DFT results

The reaction O-H* + Si2Cl6 → O-SiCl3* + SiHCl3 (first ligand exchange; SiCl3 = trichlorosilyl) on α-cristobalite SiO2(101) with 4.9 single silanols per nm² (1.63 nm² cell) was studied in HSE06-D3(BJ)//r²SCAN+rVV10 (remark: not checked against measurements), where its adsorption energy before reaction (negative if bound) equals -0.69 eV, its reaction energy (from the separated reactants to the separated products) equals -1.32 eV, its reaction energy (from the separated reactants to the separated products, at the best site found) equals -1.43 eV, its reaction energy (from the separated reactants to the adsorbed products, before desorption) equals -1.73 eV and its desorption energy of the gaseous product equals 0.41 eV.
The reaction SiHCl3(g) → SiHCl2* + Cl* (dissociative adsorption) at two bonded surface atoms (bare Si and bare Si) on Si(110) with H termination away from the reaction site (1.25 nm² supercell) was studied in HSE06-D3(BJ)//r²SCAN+rVV10 with a CCSD(T) cluster correction (remark: not checked against measurements), where its adsorption energy before reaction (negative if bound) equals -0.43 eV and its reaction energy (from the separated reactants to the product) equals -2.47 eV.
The reaction SiHCl3(g) → SiHCl2* + Cl* (dissociative adsorption) at the two atoms of one dimer (bare Ge and bare Ge) on H-terminated Si₀.₅Ge₀.₅(001)-(2×1) apart from the reaction site, pseudomorphically strained to Si (−2.0%) (2.36 nm² supercell) was studied in rev-vdW-DF2//r²SCAN+rVV10 (remark: not checked against measurements; one random arrangement of the alloy), where its adsorption energy before reaction (negative if bound) equals -0.42 eV and its reaction energy (from the separated reactants to the product) equals -1.34 eV.